DFT results

A 2D form of HfSnMoS₆ was studied in DFT-PBEsol (remark: doubtful: the cell and its end members may not have kept one structure), where its energy of mixing from HfSn2S6 and HfMo2S6 as such sheets equals 47.47 meV/atom.